{"compound": "In2Ga2PSb3", "space_group": "P3m1", "method": "GGA-PBEsol", "remark": "without LO-TO splitting", "top zone-centre optical mode [1/cm]": 325}
{"compound": "PbPo", "space_group": "Fm-3m", "system": "neutral Po_Pb center, 32-atom cell, Po-rich", "method": "r²SCAN", "remark": "doubtful", "defect formation enthalpy ΔHf [eV]": 0.49}
{"compound": "CaAgBi", "space_group": "P6_3mc", "system": "(10-10) surface, 12.5 Å film", "method": "GGA-PBEsol", "electron affinity (EA) [eV]": 4.08}
{"compound": "NiCuAl", "space_group": "Cmcm", "system": "(001) surface, 5.7 Å film", "method": "LDA", "electron work function [eV]": 4.92}
{"compound": "In5Ga3Te4Se4", "space_group": "Cm", "system": "neutral Va_In center (site 5 of 5), 48-atom cell, from the pure elements", "method": "optB88-vdW", "remark": "doubtful: it includes the strain energy of another functional's geometry", "defect formation enthalpy ΔHf [eV]": 2.82}
{"compound": "HgZn4STe4", "space_group": "Cm", "method": "GGA-PBEsol", "volume [Å³/atom]": 27.4}
{"compound": "ordered MoS1.2Se0.8", "space_group": "Cm", "system": "two-dimensional (2D) nanosheet, 1 layer", "method": "HISS", "calculated minimum direct band gap [eV]": 2.069}
{"compound": "Co3PtNi2", "space_group": "P3m1", "system": "(11-20) surface, 7.7 Å film", "method": "HSE", "remark": "doubtful: the run may have ended in a false, metastable or unconverged electronic or spin state", "DOS within ~0.2 eV of EF [states/eV per atom]": 0.232, "spin polarization near the Fermi level [%]": 10.99}
{"compound": "CV2", "space_group": "P-3m1", "system": "Ru_V center, 1 in 18", "method": "GGA-PBEsol", "DOS within ~0.4 eV of EF [states/eV per atom]": 0.585}
{"compound": "Sr2MgBi2", "space_group": "Cmc2_1", "system": "(110) surface, 4.7 Å film", "method": "HSE", "ionisation energy [eV]": 4.02}
{"compound": "Mn2CoGe", "space_group": "F-43m", "system": "Si_Ge center, 1 in 8", "method": "PBEsol+DMFT", "largest persistent d-electron local moment in the paramagnet [μ_B]": 3.352, "largest instantaneous d-shell magnetic moment [μ_B]": 3.551}
{"compound": "Ti5Cu2Al3", "space_group": "P-1", "system": "neutral Ti-on-Al antisite (next to 3 Al, 1 Cu and 8 Ti), 30-atom cell", "method": "BEEF-vdW", "DOS within ~0.4 eV of EF [states/eV per atom]": 1.012}